Simulation summary

We ran HSE06 on r2SCAN geometries on an In atom (bonded to 6 O; 2.76 Å from the defect) at an O vacancy (charge +2; the missing O was bonded to 1 In, 2 Ga and 1 Zn; nearest metals Zn at 2.4 Å, Ga at 2.5 Å, In at 2.8 Å, Ga at 2.9 Å and Ga at 3.5 Å) in amorphous InGaZnO_x (In/Ga/Zn molar ratio 3/2/1) (remark: such values missed their lab check, which had only other elements; a learned potential made the glass) and found that its ¹¹⁵In quadrupolar coupling constant C_Q is 282 MHz.
When an In atom (bonded to 5 O; to 6 O without the defect; 2.08 Å from the defect) at an O vacancy with one H 2.7 Å away (charge -1; as H on metal; the missing O was bonded to 3 In and 1 Zn; the metals nearest to the vacant site are In at 1.5 Å, In at 2.1 Å, Zn at 2.2 Å, In at 2.4 Å and In at 3.7 Å) in amorphous oxide of In and Zn in the atomic ratio 2:1 is calculated with HSE06 on r2SCAN geometries (remark: such values missed their lab check, which had only other elements; a learned potential made the glass; it may ionize in a larger cell; metals trap two of the electrons, and in HSE06 such forms are almost never as stable as charge +1), the ¹¹⁵In quadrupolar coupling constant C_Q is 163 MHz.